First-principles data

The neutral V_B defect in MoAlB MAB phase (30-site supercell) was studied in AM05, where its N(E) within ~0.4 eV of EF equals 0.235 states/eV per atom.
trigonal ordered SnS1.5Te0.5 (space group P3m1, trigonal) was studied in LAK (remark: doubtful), where its N(E) within ~0.4 eV of EF equals 0.179 states/eV per atom.
Within PBE, Hf substituting for Ba in BaMg2Zn2Si3 (space group P-4m2) (1 in 4) is found to have a N(E) within ~0.4 eV of EF of 0.250 states/eV per atom.
Within r2SCAN, orthorhombic Fe6Co5Ni (space group Pmmm, orthorhombic) is found to have a N(E) within ~0.4 eV of EF of 0.546 states/eV per atom, a spin polarisation in the vicinity of the Fermi level of -52.77 % and a maximum local spin moment of 3.099 μB.